Calculated properties

According to r2SCAN+rVV10, interstitial Si in zinc-blende InP in F-43m has a r_min(Si–P), charge state q = +2 of 2.41 Å.